Computed values

According to LDA (VWN), the point defect Ge_{Al} (4-fold site) in RuCoAl4 [R-3m, no. 166] (doped with 25% germanium) has a mean density of states in a window of roughly ±0.4 eV centred on EF of 0.518 states/eV per atom.

According to GGA-PBEsol, the (11-20) surface plane of InAlPAs [P3m1, no. 156] (6.1 Å thick film) has a calculated Eg of 1.04 eV.

At the PBE+D3(BJ) level, 2H-TaS2 [P63/mmc, no. 194] shows a unit-cell parameter a of 3.301 angstrom, a c of 12.03 angstrom, a mass per unit volume of 7.171 g/cm³, a mean distance to the closest neighbouring atom of 2.467 angstrom and an average layer spacing d_avg of 6.014 angstrom. Experiment gives TaS2 (P63/mmc) a = 3.315, c = 12.1 Å (2H(a)) and a density of 6.86 g/cm³ (hexagonal).

According to PET-OMat-S (machine-learned potential), the (11-20) surface plane of FePtNi [P3m1, no. 156] (5.3 Å thick film) has a surface energy γ of 2.18 J m-2.

At the HSE06 hybrid DFT level, the (010) surface plane of ordered Sn0.5Ge0.5O2 [Cmmm, no. 65] (10.0 Å thick film) shows an EA of 6.11 eV.

At the GGA-PBE level, ordered Si0.5Ge0.5 [P1, no. 1] shows a calculated max. energy gap near EF of 0.521 eV and a calculated energy gap between occupied and unoccupied states of 0.521 eV. Measurements on Si0.5Ge0.5 (alloy, amorphous) find an optical gap of 1.43 eV (film, hydrogenated a-Si,Ge:H, about 50 at.% Ge, magnetron sputtered, Tauc plot).

At the PW91 level, a neutral C-on-Si antisite in Si4Ge3C [P-43m] (32-atom cell) shows a mean density of states in a window of roughly ±0.4 eV centred on EF of 0.112 states/eV per atom.

At the WC level, PdZnAl6 [Pmmm, no. 47] shows a mean density of states in a window of roughly ±0.4 eV centred on EF of 0.344 states/eV per atom.

At the HSE06 hybrid DFT level, the point defect Sb_{S} (site 1 of 3) in ordered ZrS1.5Se0.5 [P3m1, no. 156] (sublattice concentration 1/12) (remark: doubtful) shows a net spin magnetic moment per cell of 0.000 μB and a maximum spin magnetic moment on a single atom of 0.000 μB.

According to GGA-PBEsol, the (11-20) surface plane of Li3N-type Na3N (8.9 Å thick film) has a mean distance to the closest neighbouring atom of 2.366 angstrom and a shortest interatomic distance of 2.359 angstrom.

According to r2SCAN meta-GGA, a neutral Li interstitial in Al3P2As [Imm2] (30-atom cell) has a calculated max. energy gap near EF of 1.740 eV and a calculated energy gap between occupied and unoccupied states of 0.000 eV.

According to EAM (force field), a neutral Al vacancy (site 1 of 2) in dhcp Al [P63/mmc] (48-atom cell, from the pure elements) has an energy of formation of 0.73 eV.

According to r2SCAN meta-GGA, Pd4Se [P-421c, no. 114] has a unit-cell parameter a of 5.276 angstrom, a c of 5.701 angstrom, a mass per unit volume of 10.56 g/cm³, a mean distance to the closest neighbouring atom of 2.471 angstrom and a shortest interatomic distance of 2.471 angstrom. Experimentally, it has a = 5.23, c = 5.643 Å and a density of 10.74 g/cm³ (pycnometry).

According to GGA-PBEsol, the (100) surface plane of RbNaLi2O2 [Pmn21, no. 31] (3.4 Å thick film) has an EA of 1.30 eV.

According to PBE0@PBE, the (11-20) surface of LiBC [P63/mmc] (4.1 Å film) has an EA of 2.79 eV.

At the DFT-LDA level, Pd6ZnHg [P-6m2] shows an average volume per atom of 14.6 Å³ per atom.

At the GGA-PBEsol level, the neutral point defect Va_{N} (next to 6 Ti) in Ti2InN3 [P-3m1, no. 164] (cell size N_atoms = 24) (remark: doubtful) shows a mean density of states in a window of roughly ±0.4 eV centred on EF of 0.354 states/eV per atom.

At the GGA-PBEsol level, Ba2FeTaO6 [P4/mmm, no. 123] shows a formation energy from the elements of -2.65 eV/atom.

At the DFT-LDA level, L12 FeNi3 [Pm-3m] shows a mean density of states in a window of roughly ±0.4 eV centred on EF of 0.903 states/eV per atom, a near-EF spin polarization of -55.99 % and a maximum spin magnetic moment on a single atom of 2.822 μB. When FeNi3 (Pm-3m) is measured, the ordered moment is 2.97 μB (Cu3Au type (L1_2), for Fe, 298 K, neutron diffraction and magnetization).

According to SevenNet-l3i5+D3(BJ) (machine-learned potential), ZrGeSi4N8 [P1, no. 1] has a B0 of 185 GPa.

At the PBEsol+D3 level, Sb2Te3 [Pnma, no. 62] shows a calculated direct band gap of 0.396 eV.

According to r2SCAN meta-GGA, the point defect Br_{Se} (6-fold site) in a sheet of Sb4SSe2Te3 (sublattice concentration 1/4) has a unit-cell parameter a of 4.306 angstrom, a unit-cell parameter b of 7.209 angstrom, a thickness between the outermost atoms of 7.049 angstrom, a mean distance between the dopant and its 6 nearest neighbours of 3.149 angstrom and a change in the in-plane area per atom of 3.740 %.

At the GGA-PBEsol level, a (11-20) thin film of ordered Cd0.5Zn0.5O (roughly 8 angstroms thick, using the ordered phase's crystallographic axes, outermost cadmium atoms replaced by tin) shows a mean distance to the closest neighbouring atom of 1.986 angstrom, a thickness between the outermost atoms of 7.441 angstrom and a nearest-neighbour separation between a substitutional atom and the host film of 2.076 angstrom.

At the HSE06@PBE level, the (11-20) surface plane of SnGe2Se2Te [P3m1, no. 156] (8.3 Å thick film) shows a calculated direct band gap of 1.282 eV.

According to SCC-DFTB (tight binding), the (0001) surface of hcp Ag [P63/mmc] (4.8 Å film) has a surface energy γ of 1.03 J m-2. When Ag (Fm-3m) is measured, the mean surface energy is 1.14 J/m².

According to DFT-LDA, VReSi4 [C2/m, no. 12] has a mean density of states in a window of roughly ±0.2 eV centred on EF of 0.162 states/eV per atom.

At the PET-MAD-S 1.6 (machine-learned potential) level, a sheet of Nb2MoWSe8 (remark: doubtful: the cells may differ in a second way, such as a distortion that only some of them made, so their differences needn't come from the stated change) shows a mixing energy relative to isostructural NbWSe4 and NbMoSe4 sheets of -0.907 meV atom⁻¹.

At the PET-MAD-S 1.6 (machine-learned potential) level, PbSiGe18 [Pm] shows a polycrystalline transverse sound velocity of 2.509 km s⁻¹ and a Debye temperature from elastic constants of 289.0 K.

At the GGA-PBE level, the neutral point defect Pb_{Sn} in PbSnSe2 [R-3m, no. 166] (28-atom host supercell, chemical potentials taken from the elemental phases) (remark: doubtful: it includes the strain energy of another functional's geometry) shows an energy of formation of -0.19 eV.

According to GGA-PBE, the (001) surface plane of TiSi2-type TiGe2 (10.9 Å thick film) has a mean density of states in a window of roughly ±0.2 eV centred on EF of 0.722 states/eV per atom.

At the revPBE level, CaY2Te4 [P2/m] (remark: doubtful: it includes the strain energy of another functional's geometry) shows a formation energy from the elements of -1.48 eV/atom.

According to MACE-MPA-0+D3(BJ) (machine-learned potential), Ga substituting for Si (site 1 of 2) in GeSi3O8 [Cmmm] (1 in 6) has a substitution energy E_sub of 3.83 eV.